Crystal & Symmetry & Case & Functional & Calculated gap between filled and empty levels [eV] \\
\hline
HfTiS4 & Cmmm & Zr substituting for Hf, 1 in 4 & r2SCAN meta-GGA & 0.186 \\